{"compound": "SrSc2O4", "space_group": "C2/c", "method": "HSE06", "calculated band gap [eV]": 5.82}
{"compound": "Na2Ca3Al2F14", "space_group": "I213", "method": "r2SCAN", "number of electrons in occupied 3p states per Al atom": 0.5, "occupied Al 3p band center relative to the valence band maximum [eV]": -2.73, "number of electrons in occupied 2p states per F atom": 5.7, "occupied F 2p band center relative to the valence band maximum [eV]": -1.27}
{"compound": "Na2PbI4", "space_group": "Cmmm", "method": "HSE06", "calculated minimum vertical gap between the valence and conduction bands [eV]": 3.74, "calculated band gap with SOC [eV]": 2.92, "calculated minimum vertical band gap in the presence of SOC [eV]": 3.04}
{"compound": "Ta2VFe5B2", "space_group": "P4/mbm", "method": "r2SCAN", "minimum iron–boron bond distance d_min [angstrom]": 2.08, "minimum vanadium–iron bond distance d_min [angstrom]": 2.44, "minimum tantalum–boron bond distance d_min [angstrom]": 2.47}
{"compound": "Na2MgGeBr6", "space_group": "R3", "method": "r2SCAN+rVV10", "number of electrons in occupied 4s states per Ge atom": 2.0, "occupied Ge 4s band center relative to the valence band maximum [eV]": -5.86, "number of electrons in occupied 4p states per Ge atom": 1.6, "number of electrons in occupied 4p states per Br atom": 5.6, "occupied Br 4p band center relative to the valence band maximum [eV]": -1.79}
{"compound": "La5FeRe3O16", "space_group": "P-1", "method": "r2SCAN+U", "electron DOS mass m_de [m_e]": 6.2, "conduction-band effective DOS at room temperature [per cm³]": 3.9e+20, "energy separation to the next conduction band of the same spin [eV]": 0.01, "E_CBM(opposite spin) − E_CBM [eV]": 0.05, "effective mass of holes [m_e]": 5.8, "DOS effective mass m*_DOS (holes) [m_e]": 2.8}
{"compound": "KLaGeSe4", "space_group": "P21", "method": "r2SCAN+rVV10 shifted to the HSE06 gap", "calculated E_onset − E_g [eV]": 0.22, "photon energy at which the direct absorption coefficient reaches 10 μm⁻¹ [eV]": 3.44, "α_direct at λ = 589 nm [per μm]": 0.00, "ideal PCE at 0.5 μm absorber thickness (direct transitions only) [%]": 8.1}
{"compound": "K4PbO4", "space_group": "P-1", "method": "r2SCAN", "m_e* (7° from [1−11]) [m_e]": 0.57, "m_e* (23° from [1−1−1]) [m_e]": 0.59, "m_e* (20° from [11−1]) [m_e]": 0.61}
{"compound": "Y2Co12Si7", "space_group": "P-6", "method": "r2SCAN", "compression modulus [GPa]": 179}
{"compound": "Rh2IrGe4", "space_group": "C2/m", "method": "r2SCAN", "DOS at E_F [per eV per atom]": 0.34}
{"compound": "LiAg2PuO4", "space_group": "P2/m", "method": "r2SCAN+U", "largest sphere-integrated spin magnetic moment [μ_B]": 2.71}
{"compound": "CuSbF6", "space_group": "P-31c", "system": "121Sb Mössbauer effect", "method": "r2SCAN", "Sb IS vs. InSb [mm/s]": 5.99, "signed quadrupole coupling constant (QCC) of Sb [mm/s]": 0.46, "electric field gradient V_zz at Sb [×10²¹ V/m²]": -1.05, "quadrupole asymmetry parameter for antimony": 0.00}
{"compound": "CaPuGe2O7", "space_group": "C2", "method": "r2SCAN+U", "local magnetic moment on Pu [μ_B]": 3.54}
{"compound": "ThNi2", "space_group": "P6/mmm", "method": "r2SCAN", "electric field gradient V_zz at Th [×10²¹ V/m²]": -5.73, "quadrupole asymmetry parameter for thorium": 0.00, "Th NQCC (absolute value) [MHz]": 431, "highest Th NQR frequency [MHz]": 129, "electric field gradient V_zz at Ni [×10²¹ V/m²]": 4.26, "quadrupole asymmetry parameter for nickel": 0.00}
{"compound": "kotoite-type Cd3(BO3)2", "method": "GW (G₀W₀@r2SCAN)", "calculated minimum vertical gap between the valence and conduction bands [eV]": 3.84, "quasiparticle residue at the top of the valence band": 0.78, "quasiparticle renormalization factor Z at the CBM": 0.84, "calculated band gap with SOC [eV]": 3.84, "calculated minimum vertical band gap in the presence of SOC [eV]": 3.84}
{"compound": "Sc3HfSb4", "space_group": "Cmmm", "method": "r2SCAN+rVV10", "atomic volume [Å³/atom]": 24.8}
{"compound": "Ti3Mo2Au", "space_group": "P4/mmm", "method": "r2SCAN", "avg. Bader vol. (Ti) [Å³]": 10.5, "avg. Bader vol. (Mo) [Å³]": 20.9, "avg. Bader vol. (Au) [Å³]": 23.4}
{"compound": "Na2Pd3S4", "space_group": "Fddd", "method": "r2SCAN", "number of electrons in occupied 4d states per Pd atom": 8.9, "occupied Pd 4d band center relative to the valence band maximum [eV]": -2.94, "number of electrons in occupied 3p states per S atom": 4.6, "occupied S 3p band center relative to the valence band maximum [eV]": -3.34}
{"compound": "SrNiScSe3", "space_group": "Cmcm", "method": "r2SCAN", "avg. Bader vol. (Sr) [Å³]": 18.9, "avg. Bader vol. (Ni) [Å³]": 13.7, "avg. Bader vol. (Sc) [Å³]": 10.8, "avg. Bader vol. (Se) [Å³]": 30.5}
{"compound": "PtCu3", "space_group": "I4/mmm", "method": "r2SCAN", "calculated band gap with SOC [eV]": 0.00, "experiment": "PtCu3 (disordered fcc (A1), Fm-3m): band gap = 0 eV (metallic, no gap)"}
{"compound": "ScTiSnC", "space_group": "P-3m1", "method": "r2SCAN", "ε_2^inter(3 eV)": 14, "ε_2^inter(5 eV)": 11}
{"compound": "CoPd2S4", "space_group": "Imma", "method": "r2SCAN", "lightness (L*)": 76, "a* value": -2, "CIE b*": 5, "chroma C*": 6}
{"compound": "Rh2SeSBr2", "space_group": "Cm", "method": "r2SCAN+rVV10", "electric field gradient V_zz at Se [×10²¹ V/m²]": -10.0, "quadrupole asymmetry parameter for selenium": 0.66, "electric field gradient V_zz at S [×10²¹ V/m²]": -6.52, "quadrupole asymmetry parameter for sulfur": 0.47, "S NQCC (absolute value) [MHz]": 10.9, "highest S NQR frequency [MHz]": 5.67}
{"compound": "La2FeGe2", "space_group": "C2/m", "method": "r2SCAN", "ΔE_f [eV/atom]": -0.67}